DFT results

| crystal | symmetry | case | functional | remark | result |
|---|---|---|---|---|---|
| HfZrTiTeSe5 | Cm, #8 | - | LDA | - | theoretical band gap 0.00 eV |
| Sc4ZrN5 | Immm, #71 | - | PET-MAD-S 1.6 (machine-learned potential) | - | volume 11.4 Å³ per atom |
| Mo4NiCuAl10 | Pmmm, #47 | Sn(Al) (next to 6 Al, 2 Cu and 4 Mo), substitution level 1/20 | r2SCAN+rVV10 | - | density of states within about 0.4 eV of the Fermi level 0.368 states/eV per atom |
| Co4Pt2Cu | R-3m | (11-20) surface, 5.2 Å film | optB88-vdW | - | density of states within about 0.2 eV of the Fermi level 1.152 states/eV per atom; spin polarisation near the Fermi level -66.09 %; largest spin moment on one atom 1.903 μB |
| V5Mo4 | I4/mmm, #139 | - | GGA-PBEsol | - | density of states within about 0.4 eV of the Fermi level 0.916 states/eV per atom |
| RuRhAl2 | Fm-3m, #225 | - | MACE-MPA-0 (machine-learned potential) | - | volume 13.5 Å³ per atom |
| Rb2Cu2ZrS4 | P-1 | Sr substituting for Rb, 1 in 6 | r²SCAN | - | substitution energy -0.64 eV |
| ThSiSe | I4/mmm, #139 | Ni(Si), substitution level 1/10 | r²SCAN | - | lattice constant a 4.021 Å; lattice constant c 17.56 Å; mean distance from the doped site to its 8 nearest neighbours 2.788 Å; change in volume per atom -0.140 % |
| (11-20) Sr2PdZn surface | R3m, #160 | 6.6 Å slab | HSE | - | theoretical band gap 0.00 eV |
| (001) Ca3TaN3 surface | Cmcm, #63 | 12.7 Å slab | HSE | - | mean distance to the nearest neighbour 2.150 Å; distance between the film's outermost nuclei 10.44 Å; shortest distance between two atoms 1.926 Å |
| ordered ZnS0.5Se0.5 | Pmm2, #25 | Te(S) (site 1 of 3), substitution level 1/6 | HSE | - | theoretical widest gap near the Fermi level 2.588 eV; theoretical gap between filled and empty levels 2.588 eV |
| ordered YTe0.5S0.5 | P63/mmc, #194 | Se(S), substitution level 1/8 | MS-B86bl | - | density of states within about 0.4 eV of the Fermi level 0.324 states/eV per atom |
| InGa4As4Sb | Imm2 | - | PET-OMAD-S (machine-learned potential) | without LO-TO splitting | highest zone-center phonon 253 cm⁻¹ |
| CaGa2B2O7 | R-3c, #167 | - | r²SCAN | doubtful | hole mass (harmonic mean over directions) 8.438 m_e |
| Cu2ZnGeS2Te2 | Fmm2, #42 | In(Ge), substitution level 1/4 | r²SCAN | - | density of states within about 0.4 eV of the Fermi level 0.179 states/eV per atom |
| PdNiIn2Bi | P3m1, #156 | - | GGA-PBEsol | - | bulk modulus 91 GPa |
| CaNi4Si6 | I-42m | Sb substituting for Si (8-fold site), 1 in 18 | LDA | - | density of states within about 0.4 eV of the Fermi level 0.375 states/eV per atom |
| Y4SiAsS2 | P2/m, #10 | In(Si), substitution level 1/4 | PET-OMAD-S (machine-learned potential) | - | substitution energy 1.64 eV |
| Ti2NbIn | Fm-3m, #225 | Pb(In), substitution level 1/8 | HSE | - | substitution energy 0.18 eV |
| Cu9Zn2Ge | P4/mmm, #123 | neutral V(Cu) (site 3 of 4), 48-atom supercell, referenced to the pure elements | r²SCAN | - | formation energy 1.09 eV |
| BaCaPtAl | R3m, #160 | - | HSEsol | - | density of states within about 0.4 eV of the Fermi level 0.737 states/eV per atom |
| (0001) Ni3Sn-type La3Al surface | - | 10.7 Å slab | GGA-PBEsol | - | surface energy 0.91 J/m² |
| K2AuSb | Cmcm, #63 | Ge(Sb), substitution level 1/8 | GW (G0W0 from r2SCAN) | doubtful | theoretical widest gap near the Fermi level 0.812 eV |
| La4YGa5 | P4/mmm, #123 | - | GGA-PBEsol | - | density of states within about 0.2 eV of the Fermi level 0.584 states/eV per atom |